compound & symmetry & functional & average distance from C to its 4 nearest neighbors [Å] \\
\hline
CO2 & C2 & GGA-PBEsol & 1.393 \\
C1 O8 Si3 & P1 & GGA-PBEsol & 1.385 \\